Formula; Case; Theory; Remark; Piezoelectric constant e33 [C/m²]
wurtzite GaN with 8.33% B on the cation sublattice; film orientation (0001), -3% biaxial strain, single quasi-random Ga₄₄B₄N₄₈ supercell, mono-domain; r2SCAN; "not checked against measurements; functionals disagree widely"; -0.08